Computed values

Compound  Symmetry  System  Functional  Result
Bi2Mg4O  I4/mmm  -  HSEsol  computed energy gap 0.3 eV
C3Hf2Nb3Ti  R3  on the lattice of TiTa2Nb3C3  HSE12  density of states within about 0.2 eV of the Fermi energy 0.646 states/eV per atom